A vacancy–As defect pair (V(O)–As(Ge)) in rutile germanium(IV) oxide (minimum-energy configuration at every charge state) was studied in DD-r²SCAN (remark: not checked against measurements), where its V_rel (q = +1, EF = VBM) equals 3.2 Å3, its relaxation volume (charge state +1, electron reservoir at the CBM) equals 11.6 Å3, its strain derivative of the defect formation energy, dE_f/dε, for biaxial tension in the (001) plane, q = +1, EF at the VBM equals -113 meV/% and its formation energy strain slope, uniaxial tension ∥ [100], q = +1, EF − E_VBM = 0 equals -30 meV/%.
Within r2SCAN meta-GGA, a H–vacancy defect pair (H(i)–V(Sc)) in bixbyite scandium sesquioxide (minimum-energy configuration at every charge state) (remark: not checked against measurements) is found to have a V_rel (q = -2, EF = VBM) of 4.8 Å3, a relaxation volume (charge state -2, electron reservoir at the CBM) of 2.2 Å3, a (dE_f/dε_∥)_min over orientations, (001) biaxial strain, tension positive, q = -2, EF = E_VBM of -97 meV/%, a maximum dE_f/dε over defect orientations for biaxial tensile strain in the (001) plane, q = -2, EF at the VBM of -26 meV/%, a strain derivative of the defect formation energy for uniaxial stress along [110] (tensile strain positive), charge state -2, EF at the VBM, minimum over defect orientations of -42 meV/% and an upper limit over orientations of the formation energy vs. tensile strain slope, uniaxial stress along [110], charge -2, Fermi energy at the valence band edge of 20 meV/%.
Y on Mo's site in Mo (space group Im-3m) was studied in DFT (PBEsol) (remark: this method missed its lab check), where its relaxation volume equals 6.9 Å3, its slope of the defect formation energy versus biaxial strain in the (110) plane (tensile positive) equals -133 meV/% and its dE_f/dε (uniaxial stress ∥ [100], tensile ε > 0) equals -59 meV/%.
Interstitial Cl in NiAl (space group Pm-3m) was studied in r2SCAN meta-GGA, where its relaxation volume in a 216-site supercell equals 27.4 Å3, its distance from the point-defect atom to the closest nickel atom equals 2.07 angstrom and its net atomic charge of the Cl defect atom from Bader analysis equals -1.16 e.
Within r2SCAN meta-GGA, interstitial Fe in α-quartz SiO2 (space group P3221) (in the lowest form on its migration path) (remark: not checked against measurements) is found to have a V_rel (q = +2, EF = VBM) of 4.9 Å3 and a relaxation volume (charge state +2, electron reservoir at the CBM) of 34.8 Å3.
Within r2SCAN meta-GGA, a vacancy–B defect pair (V(C)–B(Si)) in 4H-carborundum (minimum-energy configuration at every charge state) (remark: not checked against measurements) is found to have a V_rel (q = -1, EF = VBM) of -6.4 Å3, a relaxation volume (charge state -1, electron reservoir at the CBM) of -6.8 Å3, a strain derivative of the defect formation energy, dE_f/dε, for biaxial tension in the (001) plane, q = -1, EF at the VBM of 308 meV/%, a strain derivative of the defect formation energy for uniaxial stress along [100] (tensile strain positive), charge state -1, EF at the VBM, minimum over defect orientations of 36 meV/% and an upper limit over orientations of the formation energy vs. tensile strain slope, uniaxial stress along [100], charge -1, Fermi energy at the valence band edge of 246 meV/%.
Interstitial Sc in diamond cubic Si (space group Fd-3m) (in its lowest form at each charge) was studied in DD-r²SCAN, where its V_rel (q = +2, EF = VBM) equals 16.2 Å3, its relaxation volume (charge state +2, electron reservoir at the CBM) equals 10.7 Å3, its strain derivative of the defect formation energy, dE_f/dε, for biaxial tension in the (001) plane, q = +2, EF at the VBM equals -127 meV/%, its strain derivative of the defect formation energy for uniaxial stress along [110] (tensile strain positive), charge state +2, EF at the VBM, minimum over defect orientations equals -61 meV/% and its upper limit over orientations of the formation energy vs. tensile strain slope, uniaxial stress along [110], charge +2, Fermi energy at the valence band edge equals -57 meV/%.
Co at the Ga position (Co(Ga)) in monoclinic indium gallium zinc oxide (InGaZnO4) (space group P2/m) (chemically ordered cations, lowest-energy relaxed structure in each charge state) was studied in HSE06 hybrid DFT (remark: not checked against measurements), where its relaxation volume ΔV_rel of the 0 charge state equals 0.2 Å3.
Ga on As's site in CuAu-I ordered InGaAs2 (space group P-4m2) (an ordered alloy, in its lowest form at each charge) was studied in HSE06 hybrid DFT (remark: not checked against measurements), where its V_rel (q = -1, EF = VBM) equals 4.1 Å3, its relaxation volume (charge state -1, electron reservoir at the CBM) equals -12.5 Å3, its strain derivative of the defect formation energy, dE_f/dε, for biaxial tension in the (001) plane, q = -1, EF at the VBM equals 57 meV/%, its min. dE_f/dε over orientations (uniaxial stress ∥ [100], tetragonal cell, tensile ε > 0, q = -1, EF = E_VBM) equals -9 meV/% and its upper limit over orientations of the formation energy vs. tensile strain slope, [100] uniaxial stress in the tetragonal setting, charge -1, Fermi energy at the valence band edge equals 65 meV/%.
W on Cu's site in CuAl (space group C2/m) (the 4i Cu site whose nearest neighbor is Al at 2.49 Å, cell with β = 125°) was studied in r2SCAN meta-GGA, where its relaxation volume in a 240-site supercell equals 10.0 Å3, its distance from the point-defect atom to the closest aluminum atom equals 2.56 angstrom and its net atomic charge of the W defect atom from Bader analysis equals -3.26 e.
Within r2SCAN meta-GGA, a vacancy–F defect pair (V(O)–F(O)) in beta-gallium sesquioxide (space group C2/m) (minimum-energy configuration at every charge state) (remark: the pair may not be bound; not checked against measurements) is found to have a V_rel (q = +3, EF = VBM) of 4.1 Å3, a relaxation volume (charge state +3, electron reservoir at the CBM) of 25.7 Å3, a strain derivative of the defect formation energy, dE_f/dε, for biaxial tension in the (001) plane, q = +3, EF at the VBM of 14 meV/% and a formation energy strain slope, uniaxial tension ∥ [100], q = +3, EF − E_VBM = 0 of 54 meV/%.
Substitutional Rh (Rh(C)) in cubic diamond (carbon) (minimum-energy configuration at every charge state) was studied in HSE06 hybrid DFT (remark: the spin is unsure), where its V_rel (q = -1, EF = VBM) equals 12.6 Å3, its relaxation volume (charge state -1, electron reservoir at the CBM) equals 11.8 Å3, its (dE_f/dε_∥)_min over orientations, (001) biaxial strain, tension positive, q = -1, EF = E_VBM equals -796 meV/%, its maximum dE_f/dε over defect orientations for biaxial tensile strain in the (001) plane, q = -1, EF at the VBM equals -580 meV/%, its strain derivative of the defect formation energy for uniaxial stress along [110] (tensile strain positive), charge state -1, EF at the VBM, minimum over defect orientations equals -563 meV/% and its upper limit over orientations of the formation energy vs. tensile strain slope, uniaxial stress along [110], charge -1, Fermi energy at the valence band edge equals -225 meV/%.
Ag at the Zr position (Ag(Zr)) in m-zirconium(IV) oxide (minimum-energy configuration at every charge state) was studied in DD-r²SCAN (remark: not checked against measurements), where its V_rel (q = -2, EF = VBM) equals 6.4 Å3 and its relaxation volume (charge state -2, electron reservoir at the CBM) equals 5.8 Å3.
Si at the P position (Si(P)) in cubic indium monophosphide (space group F-43m) (minimum-energy configuration at every charge state) was studied in r2SCAN meta-GGA, where its V_rel (q = -1, EF = VBM) equals 4.4 Å3, its relaxation volume (charge state -1, electron reservoir at the CBM) equals -9.3 Å3, its strain derivative of the defect formation energy, dE_f/dε, for biaxial tension in the (001) plane, q = -1, EF at the VBM equals -17 meV/% and its formation energy strain slope, uniaxial tension ∥ [110], q = -1, EF − E_VBM = 0 equals -8 meV/%.
Within r2SCAN meta-GGA, the C interstitial (C(i)) in diamond-cubic germanium (space group Fd-3m) (minimum-energy configuration at every charge state) (remark: the spin is unsure) is found to have a relaxation volume ΔV_rel of the 0 charge state of 13.7 Å3, a lower bound over defect orientations of the formation energy change per unit tensile biaxial strain in the (001) plane, defect charge 0 of -155 meV/%, a maximum dE_f/dε over defect orientations for biaxial tensile strain in the (001) plane, charge state 0 of 71 meV/%, a strain sensitivity of the defect formation energy under [110] uniaxial tensile stress, signed minimum over orientations (q = 0) of -81 meV/% and a highest slope of formation energy vs. tensile strain among defect orientations, uniaxial stress along [110], charge 0 of 76 meV/%.
Within r2SCAN meta-GGA, a vacancy–Ge defect pair (V(Ni)–Ge(Ni)) in MnP-type nickel monosilicide (space group Pnma) (in the energetically most favorable arrangement on its migration route) (remark: a rival form or path lies close; not checked against measurements) is found to have a relaxation volume of 3.3 Å3.
Within r2SCAN meta-GGA, interstitial N in Pt (space group Fm-3m) (most stable site, N next to 4 Pt) (remark: run without spin, though r2SCAN would give the crystal moments; rough, from a coarse k-mesh) is found to have a relaxation volume of 11.9 Å3.
Cl at the Si position (Cl(Si)) in orthorhombic Rh2 Si1 (space group Pnma) was studied in r2SCAN meta-GGA, where its relaxation volume in a 192-site supercell equals 4.6 Å3, its distance from the point-defect atom to the closest rhodium atom equals 2.33 angstrom, its displacement of the Cl defect atom from its site center equals 0.07 angstrom and its net atomic charge of the Cl defect atom from Bader analysis equals -0.45 e.
Within r2SCAN meta-GGA, Hg at the Ga position (Hg(Ga)) in wurtzite gallium mononitride (space group P63mc) (minimum-energy configuration at every charge state) (remark: not checked against measurements) is found to have a V_rel (q = -1, EF = VBM) of 10.0 Å3, a relaxation volume (charge state -1, electron reservoir at the CBM) of 4.3 Å3, a strain derivative of the defect formation energy, dE_f/dε, for biaxial tension in the (001) plane, q = -1, EF at the VBM of -150 meV/% and a formation energy strain slope, uniaxial tension ∥ [100], q = -1, EF − E_VBM = 0 of -51 meV/%.
Within DFT (PBEsol), S on Al's site in theta-CuAl2 (space group I4/mcm) (remark: not checked against measurements) is found to have a relaxation volume of 0.0 Å3, a slope of the defect formation energy versus biaxial strain in the (001) plane (tensile positive) of 57 meV/% and a dE_f/dε (uniaxial stress ∥ [100], tensile ε > 0) of 19 meV/%.
A vacancy–Ti defect pair (V(Ga)–Ti(Ga)) in zinc blende gallium monoarsenide (in the energetically most favorable arrangement on its migration route) was studied in DFT (PBEsol) (remark: a rival form or path lies close; the same calculation in r2SCAN missed its lab check), where its V_rel (q = -2, EF = VBM) equals -15.7 Å3 and its relaxation volume (charge state -2, electron reservoir at the CBM) equals -49.9 Å3.
N at the Si position (N(Si)) in B20 cobalt monosilicide (space group P213) was studied in r2SCAN meta-GGA (remark: not checked against measurements), where its relaxation volume equals 2.0 Å3, its local magnetic moment on the solute atom equals 0.0 μB, its change in total magnetic moment due to the defect equals 2.1 μB, its slope of the defect formation energy versus biaxial strain in the (001) plane (tensile positive) equals -38 meV/% and its dE_f/dε (uniaxial stress ∥ [100], tensile ε > 0) equals -14 meV/%.
Within RPBE, substitutional S (S(Ti)) in hexagonal close-packed titanium (remark: the same calculation in PBEsol missed its lab check) is found to have a relaxation volume of -7.1 Å3, a slope of the defect formation energy versus biaxial strain in the (001) plane (tensile positive) of -7 meV/%, a dE_f/dε for uniaxial stress ∥ [100] (ε > 0 in tension, min. over orientations) of -74 meV/% and a strain derivative of the defect formation energy for uniaxial stress along [100] (tensile strain positive), maximum over defect orientations of 142 meV/%.
Within r2SCAN meta-GGA, Ga on Ti's site in C54 TiSi2 (space group Fddd) (remark: not checked against measurements) is found to have a relaxation volume of 3.1 Å3, a slope of the defect formation energy versus biaxial strain in the (001) plane (tensile positive) of -10 meV/% and a dE_f/dε (uniaxial stress ∥ [100], tensile ε > 0) of 25 meV/%.
Sc at the Al position (Sc(Al)) in CsCl-type ruthenium monoaluminide was studied in r2SCAN meta-GGA (remark: not checked against measurements), where its relaxation volume equals 6.2 Å3, its slope of the defect formation energy versus biaxial strain in the (001) plane (tensile positive) equals -91 meV/% and its dE_f/dε (uniaxial stress ∥ [100], tensile ε > 0) equals -31 meV/%.
Substitutional Sn (Sn(Rh)) in cubic elemental rhodium (Rh) (space group Fm-3m) was studied in r2SCAN meta-GGA, where its relaxation volume in a 216-site supercell equals 5.7 Å3, its distance from the point-defect atom to the closest rhodium atom equals 2.73 angstrom and its net atomic charge of the Sn defect atom from Bader analysis equals 0.91 e.
Within r2SCAN meta-GGA, Co on La's site in hexagonal La2O3 (space group P-3m1) (in its lowest form at each charge) (remark: not checked against measurements) is found to have a V_rel (q = -1, EF = VBM) of -3.1 Å3 and a relaxation volume (charge state -1, electron reservoir at the CBM) of -3.4 Å3.
H substituting for Si in an off-center position in orthorhombic dinickel silicide (Ni2Si) (space group Pnma) was studied in r2SCAN meta-GGA, where its relaxation volume in a 192-site supercell equals -4.6 Å3, its distance from the point-defect atom to the closest nickel atom equals 1.79 angstrom, its displacement of the H defect atom from its site center equals 1.28 angstrom and its net atomic charge of the H defect atom from Bader analysis equals -0.21 e.
The H interstitial (H(i)) in orthorhombic molybdenum mononitride (MoN) (space group Pnma) (alternative low-energy configuration, H coordinated to 3 Mo and 4 N, 1.73 Å from the closest Mo site of the defect-free lattice) was studied in r2SCAN meta-GGA (remark: rough, from a coarse k-mesh), where its relaxation volume equals 2.8 Å3.
Substitutional Au (Au(W)) in α-wolfram was studied in DFT (PBEsol) (remark: this method missed its lab check), where its relaxation volume equals 1.4 Å3, its slope of the defect formation energy versus biaxial strain in the (110) plane (tensile positive) equals -32 meV/% and its dE_f/dε (uniaxial stress ∥ [100], tensile ε > 0) equals -12 meV/%.
N on S's site in zinc-blende ZnS (space group F-43m) (in its lowest form at each charge) was studied in HSE06 hybrid DFT (remark: not checked against measurements), where its relaxation volume ΔV_rel of the 0 charge state equals -7.8 Å3, its rate of change of formation energy with (001) in-plane biaxial tensile strain at charge 0 equals 30 meV/%, its strain sensitivity of the defect formation energy under [110] uniaxial tensile stress, signed minimum over orientations (q = 0) equals 6 meV/% and its highest slope of formation energy vs. tensile strain among defect orientations, uniaxial stress along [110], charge 0 equals 25 meV/%.
A N-on-Al antisite defect (N(Al)) in wurtzite aluminium nitride (space group P63mc) (minimum-energy configuration at every charge state) was studied in DD-r²SCAN (remark: not checked against measurements), where its V_rel (q = +2, EF = VBM) equals -10.3 Å3, its relaxation volume (charge state +2, electron reservoir at the CBM) equals 3.8 Å3, its strain derivative of the defect formation energy, dE_f/dε, for biaxial tension in the (001) plane, q = +2, EF at the VBM equals 412 meV/% and its formation energy strain slope, uniaxial tension ∥ [100], q = +2, EF − E_VBM = 0 equals 147 meV/%.